CuInSe$_{2}$ [#156] (ε$_{biax}$ = +2% in the (0001) plane) was studied in PBEsol, where its length of lattice vector a equals 4.149 Å, its c lattice constant equals 6.639 Å, its calculated density equals 5.642 g cm⁻³, its ⟨d$_{NN}$⟩ equals 2.471 Å, its minimum distance from Se to its nearest neighbors equals 2.428 Å and its first-shell Se bond distance (max.) equals 2.685 Å. As measured, unstrained CuInSe2 (chalcopyrite, I-42d) has a density of 5.77 g/cm³.
MgCd$_{2}$MnS$_{4}$ [#6] ([100], [001] shear strain component = +5.4%) was studied in PBEsol, where its net magnetic moment μ equals 0.6 μB/atom.
Within PBEsol, GaAlNAs [Pmm2] is found to have an electronic density of states near the Fermi level (within about 0.2 eV) of 0.169 states/eV per atom and a Fermi-surface average of v$_{F}$ of 4.896 10⁵ m/s.
Within PBE, a sheet of ZrPI (+2% biaxial strain in its plane) is found to have a m$_{e}$* of 0.62 m_e.
Within PBE, Ni$_{2}$Cu$_{9}$In$_{9}$ [#10] is found to have a net magnetic moment μ of 0.0 μB/atom.
Within PET-OMAD-S (machine-learned potential), ordered Ta$_{0.5}$Nb$_{0.5}$Se$_{4}$ [#89] (ε$_{biax}$ = +0.8% in the (001) plane) is found to have an E$_{strain}$ of 1.066 meV per atom and a mean in-plane stress σ$_{∥}$ (positive = tensile) of 0.952 GPa.
ordered Mg$_{0.25}$Cd$_{0.75}$O [#156] (uniaxial [0001] strain of +1%) was studied in PET-OMAD-S (machine-learned potential), where its E$_{strain}$ equals 0.334 meV per atom and its longitudinal stress in uniaxial tension (+) or compression (−) equals 0.740 GPa.
Mo2S3Se [P3m1] (-3% uniaxial strain along [0001], other dimensions held) was studied in vdW-DF-cx, where its directionally averaged hole effective mass (harmonic mean) equals 0.675 m_e, its E$_{strain}$ equals 3.564 meV per atom and its longitudinal stress in uniaxial tension (+) or compression (−) equals -2.344 GPa.